First-principles data

RPBE//rev-vdW-DF2 run on Ir(EtCp)(chd) adsorbed on Ir(211) precovered with 1.6 (EtCp) per nm², 1.82 nm² cell, chd: 1,3-cyclohexadiene (remark: the same calculation in rev-vdW-DF2 missed its lab check on clean surfaces) finished: chemisorption or physisorption energy (negative if bound) = 1.17 eV
DD-r2SCAN run on diamond cubic silicon (space group Fd-3m), Zn on a lattice site neighboring a Ni interstitial, net magnetization 2 μB (q = 0), 1 μB (q = -1) (remark: the spin is unsure) finished: mass-weighted atomic displacement between the relaxed 0 and -1 charge states = 1.62 amu^½ Å, maximum displacement of any atom between the q = 0 and q = -1 geometries = 0.12 Å
RPBE run on Si dangling bond with back-bonds to two Si and one Ge near the interface between the HfO2/SiO2 bilayer and Si0.75Ge0.25(001) pseudomorphic to Si, 0.4 Å into the Si0.75Ge0.25 from interface 1, the upper (001) face of Si0.75Ge0.25 against SiO2, total charge 0, reaction: Si• + H2O → Si-OH + H (remark: one path at one site in one model; the released atom ends up bonded, not free; an end point may not be fully relaxed; the start differs between HSE06 and r2SCAN; not checked against measurements) finished: energy barrier from the initial state to the transition state = 0.90 eV
HSE06 hybrid DFT run on tetragonal (P42/nmc) ZrO2 with Si on 12.5% of the cation sites, with the dopants filling adjacent cation planes in turn, normal to the polar phase's c axis, stress-free, Zr28Si4O64 cell (remark: not checked against measurements; the tetragonal cell is distorted, and is tetragonal only on average) finished: average ion-clamped dielectric constant ε∞ = 4.53
LAK on r2SCAN geometries run on amorphous InGaZnO_x (In/Ga/Zn molar ratio 1/3/2), Zn atom (bonded to 5 O at 2.05 to 2.14 Å), defect-free quenched configuration #3 (remark: such values missed their lab check; a learned potential made the glass) finished: ⁶⁷Zn C_Q = 18.4 MHz
harmonic transition-state theory on r2SCAN+rVV10//rev-vdW-DF2 run on *Cu(C2H5) → *Cu + *C2H5 on Cu(111) (remark: the same calculation in rev-vdW-DF2 missed its lab check on barriers) finished: log10 of the forward rate coefficient in s⁻¹ at 200 °C = 6.8, log10 of the forward rate coefficient in s⁻¹ at 300 °C = 7.7, log10 of the forward rate coefficient in s⁻¹ at 400 °C = 8.3, log10 of the reverse rate coefficient in s⁻¹ per surface site at 300 °C, for unit coverages of the reacting species = 10.4
r2SCAN meta-GGA run on N-for-O substitution in amorphous Ga-Zn oxide with 2 Ga to every 1 Zn, on a threefold-coordinated O site with Ga neighbors at 1.84, 1.86 and 1.89 Å in the pristine host (remark: a learned potential made the glass; not checked against measurements, and a related check on crystals missed; one site in one model) finished: (1+/1−) charge transition level above the VBM = 0.51 eV
optB88-vdW//rev-vdW-DF2 run on the reaction C2H4* → 2 CH2* on Rh(111) (remark: the same calculation in rev-vdW-DF2 missed its lab check) finished: Ea from the adsorbed reactant = 1.32 eV, transition-state energy relative to the gas-phase reactant = 0.09 eV
LAK on r2SCAN geometries run on amorphous GaZnO_x (Ga/Zn = 1/1), O atom (neighbours Ga at 1.90 Å (which has 3 O), Ga at 1.90 Å (5 O), Ga at 1.91 Å (4 O); H at 2.21 Å; 1.67 Å from the defect) at an O vacancy holding one H (charge -1; as H on metal; the missing O was bonded to 3 Ga; nearest metals Ga at 1.8 Å, Ga at 1.9 Å, Ga at 2.3 Å, Zn at 3.1 Å and Zn at 3.2 Å) (remark: such values missed their lab check; a learned potential made the glass; metals trap two of the electrons, and in HSE06 such forms are almost never as stable as charge +1) finished: nuclear quadrupole coupling constant C_Q of ¹⁷O = 4.24 MHz, asymmetry ηQ of the quadrupole coupling tensor = 0.83
r2SCAN + spin-orbit coupling + Boltzmann transport with a constant mean free path run on Al2Ag3La (space group P6/mmm), relaxed using the r2SCAN functional (remark: the same calculation in r2SCAN missed its lab check) finished: ordinary Hall coefficient for B ∥ a and ωcτ ≪ 1 at 295 K (RH < 0 for electrons) = 1.39 ×10⁻¹⁰ m³/C, low-field ordinary RH (295 K, H ∥ c) = 3.36 ×10⁻¹⁰ m³/C, direction-averaged ordinary low-field Hall coefficient RH at 295 K (negative for electrons) = 2.05 ×10⁻¹⁰ m³/C
rev-vdW-DF2 run on the reaction Ti(CH3C(CH2)CH3)Cl3* → TiCl3* + CH3C(CH2)CH3* on Al-terminated Al3Ti(110) (remark: the barrier may be far too high, as the path may not begin at the reactant's lowest pose) finished: Ti-C bond length in the transition state (breaking bond) = 2.63 Å, imaginary frequency of the transition state (magnitude, rigid slab) = 107 cm⁻¹, Q_ads^TS (Bader, net) = -1.28 e, zero-point vibrational energy correction to the forward reaction barrier = 0.02 eV
CCSD(T)//ωB97X-D3(BJ) run on addition MoO2Cl2(g) + CH3OH(g) → MoO(CH3O)(OH)Cl2(g) (remark: not checked against measurements) finished: 298 K reaction enthalpy = -13.6 kJ mol⁻¹